Computed values

According to r²SCAN, V₅Mo₂ (R3̄m, No. 166) (remark: doubtful) has a density of states within about 0.2 eV of the Fermi energy of 1.192 states/eV per atom. At the TM level, ZrTaWMo (Pm) shows a density of states within about 0.2 eV of the Fermi energy of 1.020 states/eV per atom and a mean magnitude of the group velocity on the Fermi surface of 4.212 10⁵ m/s. At the r²SCAN level, V₃W₅ (Im3̄m, No. 229) (keeping the Ta₃W₅ lattice) shows a density of states within about 0.2 eV of the Fermi energy of 0.718 states/eV per atom. At the GGA-PBEsol level, Ta₈Hg (I4/mmm, No. 139) shows a density of states within about 0.2 eV of the Fermi energy of 0.817 states/eV per atom, a VRH shear modulus G of 44.79 GPa, a Hill-averaged Young's modulus of 125.1 GPa, an elastic stiffness coefficient c11 of 228.3 GPa, an elastic stiffness coefficient c12 of 216.0 GPa and an elastic stiffness coefficient c13 of 161.5 GPa. According to OFR2, Hf₃NbNi₂ (Fmm2, No. 42) has a density of states within about 0.2 eV of the Fermi energy of 0.919 states/eV per atom. At the DFT-LDA level, Zr₄AlSiN₂ (P6̄m2, No. 187) shows a density of states within about 0.2 eV of the Fermi energy of 0.401 states/eV per atom. According to SOGGA, ZnRuGa (Pmmm, No. 47) (keeping the MgRuGa lattice) has a density of states within about 0.2 eV of the Fermi energy of 0.545 states/eV per atom, a mean magnitude of the group velocity on the Fermi surface of 5.236 10⁵ m/s, a Drude plasma energy ħω_p averaged over directions of 5.474 eV and a directionally averaged resistivity–mean free path product of 11.45 10⁻¹⁶ Ω m². According to HSE, La₂IrRh (Fm3̄m, No. 225) has a density of states within about 0.2 eV of the Fermi energy of 0.404 states/eV per atom. According to TM, Hg₄SnSe₃Te₂ (R3m, No. 160) (remark: doubtful) has a density of states within about 0.2 eV of the Fermi energy of 0.326 states/eV per atom. At the rev-vdW-DF2 level, Ag₂AuIn (P4/mmm, No. 123) shows a density of states within about 0.2 eV of the Fermi energy of 0.298 states/eV per atom and a mean magnitude of the group velocity on the Fermi surface of 11.82 10⁵ m/s. At the rMS-RPBEl level, LaScPt₂Zn (I4̄m2, No. 119) (biaxially strained by +1.5% in the (001) plane) shows a density of states within about 0.2 eV of the Fermi energy of 0.707 states/eV per atom, an E_strained − E_unstrained of 3.309 meV/atom and an average in-plane stress (tensile positive) of 1.790 GPa. According to GGA-PBEsol, MnIrPtAl (F-43m) has a density of states within about 0.2 eV of the Fermi energy of 0.553 states/eV per atom, a mean magnitude of the group velocity on the Fermi surface of 3.952 10⁵ m/s, a spin polarization near EF of -30.06 % and a maximum site-projected spin moment of 3.677 μB.